Formula & System & Method & Ground-state Bader charge of Cu [e] & Bader charge on core-ionised Cu, counting the hole's positive charge [e] \\
\hline
clean Cu(111) surface & surface Cu atom (bonded to 9 Cu, and to S of the adsorbate; level with the adsorbate-free surface's top heavy atom) beside intact adsorbed SO2, 1.14 nm⁻² coverage & r²SCAN on r²SCAN+rVV10 geometries & 0.04 & 0.53 \\